Task: estimate the RPBE result for the 2H-silicon carbide (101̄0) surface [P6₃mc] (10.7 Å film, hydrogen-capped).
Answer: calculated band-gap energy 2.77 eV
When bulk SiC (2H, P63mc) is measured, the band gap is 3.2 eV.

Task: estimate the PET-OMat-S (machine-learned potential) result for TiNbRu₂ [P4/mmm].
Answer: average volume per atom 15.3 Å^3/atom

Q: What does DFT-LDA give for a boron substitutional on carbon in V₂CN [P4/mmm] (12.5% B)?
A: The average DOS within approximately ±0.4 eV of the Fermi level is 0.660 states/eV per atom.

Task: estimate the DFT (PBEsol) result for a gallium substitutional on germanium (next to 3 Ge and 1 Si) in Ge₂Si [C2/m] (under +0.5% of biaxial strain in the (001) plane ({311} on the underlying cubic axes), 1 in 24).
Answer: unit cell dimension a 13.14 Å, unit cell dimension b 3.986 Å, unit cell dimension c 5.574 Å, average distance from the impurity site to the 4 nearest atoms 2.433 Å and lattice volume change on a per-atom basis -0.063 %

Task: estimate the DFT (PBEsol) result for the (100) surface of Sc2InN3 [P21/m] (5.5 Å film).
Answer: vacuum work function 5.27 eV

Task: estimate the DFT (PBE) result for the TiGeSi (010) surface [C2/c] (8.4 Å film) (remark: doubtful: it includes the strain energy of another functional's geometry).
Answer: surface formation energy 1.40 J/m2

Task: estimate the PET-OMat-S (machine-learned potential) result for TiWNi₄ [C2/m] (remark: without LO-TO splitting).
Answer: highest phonon wavenumber at q = 0 (without LO–TO splitting) 272 1/cm

Q: What does SCAN give for the (11-20) surface of MgPbO3 [R3c] (10.8 Å film)?
A: The CBM depth below vacuum is 6.18 eV.

Q: What does DFT (PBE) give for Cr substituting for Mo in NbMoSe4 [P-6m2] (1 in 4) (remark: doubtful)?
A: The average DOS within approximately ±0.4 eV of the Fermi level is 0.411 states/eV per atom.

Q: What does PET-OMAD-S+D3(BJ) (machine-learned potential) give for Cs₂AgVO₄ [Cmc2₁]?
A: The Γ-point frequency of the computational cell's topmost phonon branch is 827.3 1/cm.

Task: estimate the DFT (PBE) result for SrHfZn₃CdSb₄ [Pm].
Answer: average DOS within approximately ±0.4 eV of the Fermi level 0.349 states/eV per atom

Q: What does PET-OMAD-S (machine-learned potential) give for Ga substituting for Ge (site 1 of 3) in Ge3Si5 [P1] (1 in 12)?
A: The energy of substitution is 0.17 eV.